Computed values

Na₂MgHfTe₄ [No. 10] by r²SCAN → magnetization M 0.0 Bohr magnetons per atom
ScClF₂ [No. 65] by HSE06+D3 → atomic volume 20 Å^3/atom
bismuth tetroxide (BiO₂) [No. 15] by r²SCAN → EST (electron) 0.02 eV, depth of the electron polaron state below the conduction band minimum 0.71 eV
CsLa₂RuTe₂ [No. 164] by r²SCAN (remark: the magnetic order is undecided) → maximum local magnetic moment 0.79 μB, saturation magnetic polarisation Js 0.05 T, energy by which FM order is favored over the best competing order 0.0 meV per magnetic atom
LiCr₄N₅ [No. 12], (201) face by r²SCAN → work function 4.0 eV
Ti9C8As2 [P-3m1] by PBEsol → atomic volume 12 Å^3/atom
NdZnPO [No. 129] by HSE06 (remark: 4f levels left out) → calculated Eg 1.7 eV
MnNi₂Ag₃ [No. 227], elements: metals by r²SCAN → E_form of the lowest-energy stoichiometric antisite pair 0.42 eV